First-principles data

1. SrAu2SnS4 [I222]: HSE06 computed energy gap 2.12 eV
2. calcite-type FeBO3: r2SCAN computed energy gap 1.77 eV